DFT results

Formula; Space group; System; Functional; Result
ScBiS2; C2/c; -; LAK; electronic density of states near the Fermi level (within about 0.2 eV) 0.114 states/eV per atom
Cu2ZrP2; P-3m1; +4.5% [0001] uniaxial strain; DFT (LDA); "electronic density of states near the Fermi level (within about 0.2 eV) 0.166 states/eV per atom; E_strain 17.97 meV/atom; uniaxial stress (+ tensile, − compressive) 8.393 GPa"
Ti2TaCu3; P2/m; on the lattice of Ti2TaAl3; DFT (LDA); electronic density of states near the Fermi level (within about 0.2 eV) 1.168 states/eV per atom
ZrNbAl4; F-43m; -; DFT-HSE06; "electronic density of states near the Fermi level (within about 0.2 eV) 0.318 states/eV per atom; Hill shear modulus 99.71 GPa; modulus of elasticity (Hill average) 240.4 GPa; C11 278.5 GPa; C12 64.77 GPa; C44 95.20 GPa"
HfTi2WN4; Pmm2; -; r2SCAN+rVV10; electronic density of states near the Fermi level (within about 0.2 eV) 0.408 states/eV per atom
La3In2; Immm; -3.6% biaxial strain in the (010) plane; r2SCAN+SOC; "electronic density of states near the Fermi level (within about 0.2 eV) 0.727 states/eV per atom; E_strain 18.99 meV/atom; average in-plane stress (tensile positive) -2.757 GPa"
CdSnSe2; P4/mmm; -; MS2; "electronic density of states near the Fermi level (within about 0.2 eV) 0.179 states/eV per atom; mean Fermi speed 7.448 10⁵ m/s"
Si3C2; Cm; (001) plane strained biaxially by -1.6%; DFT-HSE06; "electronic density of states near the Fermi level (within about 0.2 eV) 0.115 states/eV per atom; E_strain 5.966 meV/atom; average in-plane stress (tensile positive) -5.285 GPa"
SrNi2Al; R-3m; -; DFT-PBEsol; "electronic density of states near the Fermi level (within about 0.2 eV) 0.581 states/eV per atom; mean Fermi speed 4.193 10⁵ m/s; Hill shear modulus 32.11 GPa; modulus of elasticity (Hill average) 83.49 GPa; C11 157.7 GPa; C12 71.37 GPa"
WC; Fm-3m; same cell size and shape as TiC; r2SCAN+SOC; electronic density of states near the Fermi level (within about 0.2 eV) 0.501 states/eV per atom
Zr2Co; I4/mmm; same cell size and shape as Ti2Co; LAK; "electronic density of states near the Fermi level (within about 0.2 eV) 0.839 states/eV per atom; mean Fermi speed 3.469 10⁵ m/s"
ScRhCu2; I4/mmm; -; r2SCAN-L; "electronic density of states near the Fermi level (within about 0.2 eV) 0.330 states/eV per atom; mean Fermi speed 4.609 10⁵ m/s"